DFT results

Within HSE06, the Co-Pd-Ni compound CoPdNi$_4$ in C2/m, No. 12 (uniaxial strain ∥ [100]: +3%, transverse dimensions constant) is found to have a calculated energy band gap of 0.00 eV.
Within HSE06+D3(BJ), CBr$_4$N$_2$S$_3$ in Pna2$_1$, No. 33 (under an applied pressure of 2 GPa) is found to have a calculated energy band gap of 2.16 eV.
Te2Se in R3m (-2.4% biaxial strain in the (0001) plane) was studied in GW (G₀W₀@r2SCAN), where its calculated energy band gap equals 0.78 eV.
the Pd-Hg-Cu compound PdHgCu$_3$ in C2/c, No. 15 was studied in HSE12, where its calculated energy band gap equals 0.00 eV.
Within QSGW, NaRhS$_2$ (sodium rhodium sulfide) in R-3m, No. 166 is found to have a calculated energy band gap of 2.23 eV.
Al2InGa5As7Sb in Pm (-1% uniaxial strain along [001]) was studied in HSE06, where its calculated energy band gap equals 0.49 eV.
Within r2SCANh, zirconium germanate (ZrGeO$_4$) in R-3m, No. 166 (keeping the ZrTiO$_4$ lattice) is found to have a calculated energy band gap of 2.82 eV.
Within vdW-DF-C09, the Fe-Co-Ni compound Fe$_3$Co$_2$Ni in C2/m, No. 12 (under an applied pressure of 9 GPa) is found to have a calculated energy band gap of 0.00 eV.
Within MS1, C$_6$H$_{16}$Al$_2$Cl$_4$N$_2$ in P-1, No. 2 (uniaxial strain ∥ [010]: -0.5%) is found to have a calculated energy band gap of 6.43 eV.
CH$_3$N$_3$O$_2$Se in P-1, No. 2 (under an applied pressure of 6 GPa) was studied in LDA, where its calculated energy band gap equals 3.30 eV.
C28H22O2S4 in P21/c was studied in rVV10, where its calculated energy band gap equals 1.05 eV.
Within r²SCAN, beta2-Na2UF6 is found to have a calculated energy band gap of 0.98 eV.
Within HSE06, KNp$_2$Te$_6$ (potassium neptunium telluride) in Immm, No. 71 (+3% biaxial strain parallel to (001), zero out-of-plane strain) is found to have a calculated energy band gap of 0.00 eV.
MgZn$_2$Cl$_6$ (magnesium zinc chloride) in C2/m, No. 12 (-2.25% biaxial strain parallel to (001)) was studied in SCAN+rVV10, where its calculated energy band gap equals 5.05 eV.
Within r2SCAN+rVV10, Pb2Sc2O5 in P4/mmm (on the lattice of Ba2Sc2O5) is found to have a calculated energy band gap of 1.15 eV.
MgV$_5$O$_{12}$ (magnesium vanadium oxide) in C2, No. 5 (uniaxial strain ∥ [100]: +2%) was studied in HSE06, where its calculated energy band gap equals 1.29 eV.
Within HISS, the Fe-Al compound Fe$_5$Al$_3$ in Cmmm, No. 65 (uniaxial strain ∥ [001]: -1.5%) is found to have a calculated energy band gap of 0.00 eV.
UO$_2$Br in Cmcm, No. 63 was studied in r2SCAN+D3(BJ), where its calculated energy band gap equals 0.35 eV.
Within r²SCAN, the Sc-Co-In compound Sc$_2$CoIn$_8$ in P4/mmm, No. 123 is found to have a calculated energy band gap of 0.00 eV.
Within HSEsol, δ-tungsten carbide (+1.5% biaxial strain parallel to (11-20)) is found to have a calculated energy band gap of 0.00 eV. Experimentally, unstrained WC (P-6m2) has a band gap of 0 eV (a metal, no gap).
Mo$_3$SSe$_5$ in Cm, No. 8 (+1.5% biaxial strain parallel to (001)) was studied in HSE06+D3(BJ), where its calculated energy band gap equals 1.44 eV.
Cr4PdAlS8 in F-43m (spins parallel) was studied in HSE06, where its calculated energy band gap equals 0.00 eV.
Within HSE06, Au3AgIn3Sb2 in C2221 is found to have a calculated energy band gap of 0.00 eV.
KMgBiI$_6$ (potassium magnesium bismuth iodide) in P312, No. 149 was studied in HSE06, where its calculated energy band gap equals 3.60 eV.